Simulation summary

When Ti6CoP2 (space group P-62m, hexagonal) is calculated with r²SCAN, the volume is 14.7 A^3/atom.
When FeIn2PuO8 (space group Cmmm) is calculated with r2SCAN+U, the separation of the two highest valence bands in the VBM spin channel is 0.13 eV.
We ran r2SCAN+rVV10 on CsNaIrCl6 (space group P312, trigonal) and found that its net magnetization is 0.00 μB per atom.
When SbNSe (space group P21/c, monoclinic) is calculated with r2SCAN+rVV10 shifted to the HSE06 gap, the long-wavelength refractive index is 2.50, the electronic part of the relative permittivity (ε_el) is 6.26, the n at 589 nm is 2.99, the Δn (long-wavelength limit) is 0.425, the birefringence at 589 nm is 0.911 and the threshold energy for direct absorption of 1 per micrometer is 2.18 eV.